* thorium titanate (ThTi$_{2}$O$_{6}$) (C2/m), +2% uniaxial strain along [001]: LAK (remark: doubtful) average electron effective mass 2.02 mₑ